crystal	symmetry	system	theory	remark	substitution energy [eV]
Ge3Si7	C2	Sn substituting for Ge (site 1 of 2), 1 in 9	PBE	-	0.46
ScHf5	P-62m	Zr substituting for Sc, 1 in 6	r2SCAN	doubtful: it includes the strain energy of another functional's geometry	0.01
cubic Cd4SeTe3	P-43m	Bi incorporated on the Se sublattice (BiSe), 1 of 4 replaced	PBE	doubtful: it includes the strain energy of another functional's geometry	2.12
hexagonal AlCNbTi	P-6m2	Cd incorporated on the Al sublattice (CdAl) (next to 6 Al and 6 Nb), 1 of 8 replaced	r2SCAN	-	1.15
hexagonal Co3GeSi2Ti3	P-6	Ga incorporated on the Si sublattice (GaSi) (next to 3 Co and 6 Ti), 1 of 6 replaced	MACE-MPA-0 (machine-learned potential)	-	1.03
C15 Co2Ti	Fd-3m	Pd incorporated on the Co sublattice (PdCo), 1 of 16 replaced	PBEsol	-	0.49
rhombohedral Li2NbO6Ta	R3	Cd incorporated on the Li sublattice (CdLi) (site 1 of 2), 1 of 8 replaced	PBE	-	3.90
hexagonal barium disilicide	P6/mmm	Sr incorporated on the Ba sublattice (SrBa), 1 of 12 replaced	PBEsol	-	0.14
monoclinic AsNbPTa	Pc	Hf incorporated on the Nb sublattice (HfNb), 1 of 8 replaced	PBE	-	-0.25
trigonal selenium	P3121	I at a substitutional site (ISe), 1 of 27 replaced	PBE+D3(BJ)	-	0.65
tetragonal MoO6W	P4mm	Ta incorporated on the Mo sublattice (TaMo), 1 of 4 replaced	PBE	-	-1.35
zinc-blende indium antimonide	-	Sn incorporated on the In sublattice (SnIn), 1 of 16 replaced	PBE	doubtful	0.36
tetragonal Ge2Ru2Th	I4/mmm	Sn incorporated on the Ge sublattice (SnGe), 1 of 10 replaced	PET-MAD-S 1.6 (machine-learned potential)	-	1.07
trigonal Mo2SSe7W2	P3m1	Bi incorporated on the W sublattice (BiW) (site 2 of 2), 1 of 6 replaced	PBE+D3(BJ)	-	4.71
monoclinic As4NiPt	P21/c	Sn incorporated on the As sublattice (SnAs) (next to 1 As, 2 Ni and 1 Pt), 1 of 16 replaced	r2SCAN	doubtful: it includes the strain energy of another functional's geometry	0.72
orthorhombic B4CoMn	Pmm2	Ga incorporated on the Co sublattice (GaCo), 1 of 4 replaced	PBEsol	-	3.28
CuPt-ordered AlInP2	-	Pb incorporated on the In sublattice (PbIn), 1 of 7 replaced	SevenNet-l3i5 (machine-learned potential)	-	0.94
monoclinic Mg4O7Zn3	C2/m	F incorporated on the O sublattice (FO) (site 4 of 4), 1 of 21 replaced	r2SCAN	doubtful: it includes the strain energy of another functional's geometry	1.44
trigonal C3Hf2Ti	P-3m1	vanadium incorporated on the Ti sublattice, 1 of 4 replaced	r2SCAN	-	1.16
corundum-type gallium oxide	-	Si incorporated on the Ga sublattice (SiGa), 1 of 16 replaced	PBE	-	-0.29
orthorhombic MoS8VW2	Pmm2	Nb incorporated on the W sublattice (Nb_W) (site 2 of 2), 1 of 4 replaced	LDA	doubtful: it includes the strain energy of another functional's geometry	-0.60
HfAl3	C2/m	Zr substituting for Hf, 1 in 8	PBEsol	-	-0.38
orthorhombic HfO9Sr3Ti2	Cmmm	Bi incorporated on the Ti sublattice (BiTi), 1 of 4 replaced	PBE	doubtful: it includes the strain energy of another functional's geometry	8.43
Ta2Si	I4/mcm	Ni substituting for Si, 1 in 8	LDA	-	0.34
Zn4SnSiO8	I-4	Ga substituting for Zn, 1 in 8	PBE	doubtful: it includes the strain energy of another functional's geometry	0.34
fcc palladium	-	Cu at a substitutional site (CuPd), 1 of 27 replaced	optB86b-vdW	doubtful: it includes the strain energy of another functional's geometry	-0.29
LuCu5	I-4m2	Zr substituting for Lu, under -2% of biaxial strain in the (001) plane, 1 in 4	PBEsol	doubtful	0.31
cubic CIn4N3	Pm-3m	P incorporated on the C sublattice (PC), 1 of 4 replaced	MACE-MPA-0 (machine-learned potential)	-	-1.47
cubic Al2LiRh	Fm-3m	Si incorporated on the Al sublattice (SiAl), 1 of 16 replaced	PET-OMat-S (machine-learned potential)	-	0.24
trigonal Al3N4Y	P3m1	S incorporated on the N sublattice (SN) (site 2 of 4), 1 of 16 replaced	PBEsol	doubtful: it includes the strain energy of another functional's geometry	2.16
InGa2As3	P21	Ge substituting for Ga (site 1 of 2), 1 in 8	PBEsol+D3(BJ)	doubtful: it includes the strain energy of another functional's geometry	1.12
monoclinic Al8Nb3	C2/m	Ge incorporated on the Al sublattice (GeAl) (site 2 of 4), 1 of 24 replaced	PET-MAD-S 1.6 (machine-learned potential)	-	0.15